Formula	Symmetry	Theory	Anisotropic Migdal–Eliashberg critical temperature T_c calculated with r²SCAN [K]	experiment
Y6Ni2Pt	Immm	anisotropic Eliashberg theory in r2SCAN	0.7	-
C40 NbSi2	-	anisotropic Eliashberg theory in r2SCAN	0.2	superconducting temperature 0.13 K
Li2Pd3Au7	Fmmm	anisotropic Eliashberg theory in r2SCAN	0.0	-
DyPt2Si	Pnma	anisotropic Eliashberg theory in r2SCAN	0.7	-
YTa2Al4	I4/mmm	anisotropic Eliashberg theory in r2SCAN	0.0	-
Zr5N6	C2/m	anisotropic Eliashberg theory in r2SCAN	12.5	-
Sc5SbTe4	R-3m	anisotropic Eliashberg theory in r2SCAN	0.0	-
La2Pt4Al3	Cmce	anisotropic Eliashberg theory in r2SCAN	2.1	-